Compound, Symmetry, Case, Functional, Remark, Result
BiHfO6Sr2, "P-1, #2", -, PBEsol, doubtful: it relaxed to a cell whose proportions differ from the given one's by over 8%, calculated VBM–CBM gap 0.00 eV
Mn2Mo3, "P4/mmm, #123", -, PBEsol, -, volume per atom 13.5 Å³/atom
Zr6TiV3Ag2, I4mm, -, PBEsol, doubtful, enthalpy of formation 0.06 eV/atom
Au2Ba2CdMg4Zn, "P4mm, #99", -, r²SCAN+rVV10, -, volume per atom 25.9 Å³/atom
AlBi3O, "Pm-3m, #221", -, HSE06, -, calculated VBM–CBM gap 0.00 eV
CoRh5, "P-3m1, #164", "under biaxial strain of +1% in the (0001) plane, other dimensions fixed", PBEsol, -, average in-plane stress (σxx + σyy)/2 (tensile > 0) 6.610 GPa
MgCu2SiS4, Pmn21, "+1% biaxial strain in the (001) plane, other dimensions held", HSE06, -, mean distance to the closest neighbouring atom 2.227 Å; smallest first-neighbour distance of magnesium 2.444 Å; maximum first-shell bond length around magnesium 2.496 Å
MoSe3Ta2Te3, "P3m1, #156", -, r²SCAN+rVV10, -, ρ 8.167 g cm⁻³; mean distance to the closest neighbouring atom 2.666 Å; a 3.539 Å; c 20.20 Å; Ta-site bond length averaged over the 6 nearest neighbours 2.646 Å